Calculated properties

When MgZrIrIn in F4̄3m ((001)-plane biaxial strain: +3%) is calculated with optB88-vdW, the strain energy Es is 9.872 meV atom⁻¹ and the avg. in-plane stress (+ = tension) is 3.024 GPa. When LiBa₄CuC₂O₁₀ in I4̄2m (+1.5% [100] uniaxial strain) is calculated with PET-OMAD-S+D3(BJ) (machine-learned potential), the strain energy Es is 1.220 meV atom⁻¹ and the uniaxial tensile stress (negative in compression) is 1.905 GPa. When WMo₂ in P1̄ (+3% biaxial strain parallel to (010), zero out-of-plane strain) is calculated with PET-MAD-S 1.6 (machine-learned potential), the strain energy Es is 41.55 meV atom⁻¹ and the avg. in-plane stress (+ = tension) is 13.62 GPa. When Mg2V2O7 in P-1 (-3% biaxial strain in the (010) plane) is calculated with PBEsol, the strain energy Es is 11.58 meV atom⁻¹ and the avg. in-plane stress (+ = tension) is -5.163 GPa. When TaCrC in P3m1 ((112̄0)-plane biaxial strain: -0.75%) is calculated with PET-OMat-S (machine-learned potential), the strain energy Es is 1.899 meV atom⁻¹ and the avg. in-plane stress (+ = tension) is -3.643 GPa. We ran SevenNet-l3i5 (machine-learned potential) on RuTiAl in I4mm (+2.25% shear strain between [110] and [001]) and found that its strain energy Es is 0.803 meV atom⁻¹ and its shear stress τ is 0.821 GPa. We ran rev-vdW-DF2 on Cd3Zn2Se3STe in Cm (-1% uniaxial strain along [010]) and found that its strain energy Es is 0.431 meV atom⁻¹ and its uniaxial tensile stress (negative in compression) is -0.498 GPa. We ran GFN1-xTB (tight binding) on GeSi2 in Imma (-3% biaxial strain in the (001) plane, other dimensions held) and found that its strain energy Es is 25.83 meV atom⁻¹ and its avg. in-plane stress (+ = tension) is -6.550 GPa. When InAlSb₂ in P3m1 ((0001)-plane biaxial strain: -1.5%) is calculated with PBEsol, the strain energy Es is 4.781 meV atom⁻¹ and the avg. in-plane stress (+ = tension) is -1.635 GPa. We ran PBEsol on AlB₂N₂P in I4̄m2 (+1.5% [110] uniaxial strain) and found that its strain energy Es is 1.907 meV atom⁻¹ and its uniaxial tensile stress (negative in compression) is 4.532 GPa. When PH4Br in P4/nmm (+1.5% shear strain between [100] and [001]) is calculated with MACE-MPA-0+D3(BJ) (machine-learned potential), the strain energy Es is 0.176 meV atom⁻¹ and the shear stress τ is 0.282 GPa. We ran PBEsol on HgZnS2 in Pna21 (+2% biaxial strain in the (001) plane, other dimensions held) and found that its strain energy Es is 8.254 meV atom⁻¹ and its avg. in-plane stress (+ = tension) is 2.885 GPa. We ran PET-MAD-S 1.6 (machine-learned potential) on MgZn4Se3Te2 in Cm (+2% biaxial strain in the (001) plane, other dimensions held) and found that its strain energy Es is 7.050 meV atom⁻¹ and its avg. in-plane stress (+ = tension) is 2.124 GPa. We ran BEEF-vdW on Hg3Zn2Te5 in I-4m2 (+2.4% uniaxial strain along [001]) and found that its strain energy Es is 1.526 meV atom⁻¹ and its uniaxial tensile stress (negative in compression) is 0.605 GPa. We ran r2SCAN on InGaPAs in R3m ((0001)-plane biaxial strain: -1.5%) and found that its strain energy Es is 5.206 meV atom⁻¹ and its avg. in-plane stress (+ = tension) is -2.347 GPa. We ran PBEsol on In₃Al₂AsSb₄ in R3m ((0001)-plane biaxial strain: -1%) and found that its strain energy Es is 2.019 meV atom⁻¹ and its avg. in-plane stress (+ = tension) is -1.055 GPa. We ran r2SCAN on Ge₃Si₅ in P4̄m2 (+3.6% biaxial strain parallel to (110), zero out-of-plane strain) and found that its strain energy Es is 32.09 meV atom⁻¹ and its avg. in-plane stress (+ = tension) is 6.420 GPa. When Ga6AlAsSb6 in Imm2 (+1% uniaxial strain along [100]) is calculated with PBEsol, the strain energy Es is 0.720 meV atom⁻¹ and the uniaxial tensile stress (negative in compression) is 0.828 GPa. When Cs2BaCd2Se4 in C2/m (+1.2% uniaxial strain along [100]) is calculated with r2SCAN, the strain energy Es is 0.636 meV atom⁻¹ and the uniaxial tensile stress (negative in compression) is 0.468 GPa. When yavapaiite-type BaHfP₂O₈ (-0.75% [001] uniaxial strain) is calculated with r2SCAN, the strain energy Es is 0.251 meV atom⁻¹ and the uniaxial tensile stress (negative in compression) is -0.710 GPa. We ran PBEsol on SiTe2 in I-42d (+0.8% uniaxial strain along [001]) and found that its strain energy Es is 0.047 meV atom⁻¹ and its uniaxial tensile stress (negative in compression) is 0.050 GPa. We ran SevenNet-0 (machine-learned potential) on Cd2Fe3Si in R-3m (+2.4% biaxial strain in the (0001) plane, other dimensions held) and found that its strain energy Es is 11.44 meV atom⁻¹ and its avg. in-plane stress (+ = tension) is 4.946 GPa. We ran Stillinger-Weber (force field) on cubic zinc sulfide (uniaxial strain ∥ [001]: +2%, transverse dimensions constant) and found that its strain energy Es is 2.373 meV atom⁻¹ and its uniaxial tensile stress (negative in compression) is 1.866 GPa. When beta-Sn in I41/amd (-1.2% uniaxial strain along [100]) is calculated with HSE12s (remark: doubtful), the strain energy Es is 0.854 meV atom⁻¹. When chalcopyrite zinc tin arsenide in I4̄2d ((001)-plane biaxial strain: -1%) is calculated with r2SCAN, the strain energy Es is 1.566 meV atom⁻¹ and the avg. in-plane stress (+ = tension) is -0.996 GPa. We ran SOGGA11 on alpha-gallium nitride (-1.2% [11̄00] uniaxial strain) and found that its strain energy Es is 1.374 meV atom⁻¹ and its uniaxial tensile stress (negative in compression) is -3.149 GPa. When w-boron nitride (+2.4% [11̄00] uniaxial strain) is calculated with PBEsol, the strain energy Es is 9.302 meV atom⁻¹ and the uniaxial tensile stress (negative in compression) is 20.97 GPa. When NaCaLaF₆ in P3 ((0001)-plane biaxial strain: -3%) is calculated with vdW-DF3-opt1, the strain energy Es is 9.973 meV atom⁻¹ and the avg. in-plane stress (+ = tension) is -4.106 GPa. We ran MACE-MPA-0 (machine-learned potential) on TaPt in Pmma (+1% [001] uniaxial strain) and found that its strain energy Es is 1.532 meV atom⁻¹ and its uniaxial tensile stress (negative in compression) is 2.961 GPa. When AgMg2GaO4 in I-42m (+3.38% shear strain between [001] and [100]) is calculated with PET-OMAD-S (machine-learned potential), the strain energy Es is 2.040 meV atom⁻¹ and the shear stress τ is 1.506 GPa. When PbSi₃CGe₃ in Pmm2 (+3.6% biaxial strain parallel to (100), zero out-of-plane strain) is calculated with HSE06, the strain energy Es is 32.93 meV atom⁻¹ and the avg. in-plane stress (+ = tension) is 6.633 GPa. We ran PET-OMAD-S+D3(BJ) (machine-learned potential) on tetragonal lead titanate in P4mm ((100)-plane biaxial strain: +1%) and found that its strain energy Es is 1.476 meV atom⁻¹ and its avg. in-plane stress (+ = tension) is 1.890 GPa.